a polar o-phase (Pca21) ZrO2 (111) film with 5 layers of metal ions and vacuum on both sides (polar axis c, with 2 × (F⁻ added on the positive face and O replaced by F on the negative face) per 46 Å² cell) was studied in one-shot HSE06 on r²SCAN+rVV10 orbitals and geometries (remark: not checked against measurements; the k-mesh can miss a band edge), where its electron affinity E_vac − E_C (bulk E_C, surface with positive bound polarization charge) equals 1.77 eV and its χ (bulk CBM, P⁻ surface) equals 1.75 eV.